Simulation summary

Compound; Method; Remark; Decadic logarithm of the forward rate coefficient in s⁻¹ at 200 °C; Decadic logarithm of the forward rate coefficient in s⁻¹ at 300 °C; Decadic logarithm of the forward rate coefficient in s⁻¹ at 400 °C; Common logarithm of the rate constant of the back reaction in s⁻¹ per site, at 300 °C and unit coverages
scission of surface-bound SiHCH3 into surface-bound CH3 and SiH on W(110); harmonic transition-state theory on r2SCAN+rVV10//rev-vdW-DF2; the same calculation in rev-vdW-DF2 missed its lab check on barriers; -0.2; 2.0; 3.5; 1.1
the reaction CH3CH2CH2C* → CH3CH2CHC* + H* on Si-terminated hexagonal MoSi2(10-11); harmonic transition-state theory on rev-vdW-DF2; this method missed its lab check on barriers; 10.3; 10.8; 11.1; 8.5